crystal  symmetry  functional  result
W$_6$PCl$_{17}$  C2  r2SCAN+U+rVV10 shifted to the HSE06 gap  refractive index at 589 nm (along c) 2.31; refractive index at 589 nm (along b) 2.66; refractive index at 589 nm (perpendicular to the bc plane) 2.94
Sr2HgO2At2  C2/m  r2SCAN shifted to the HSE06 gap with spin–orbit coupling  refractive index at 589 nm (at 48° from a) 2.30; refractive index at 589 nm (along b) 2.32; refractive index at 589 nm (at 15° from c) 2.43